At the rSCAN level, C2N2H5Cl (Cmc2_1) (remark: doubtful) shows an electron effective mass of 3.48 m_e.
At the r²SCAN+D3(BJ)-ATM level, O6SbSr2Y (R-3) shows an electron effective mass of 0.43 m_e.
At the r2SCAN meta-GGA level, barium aluminum sulfide (P4/nbm) shows an electron effective mass of 0.63 m_e.
According to DFT-LDA, a 2D sheet of Bi2Se2Te (R3m) (1L nanosheet) has an electron effective mass of 0.09 m_e.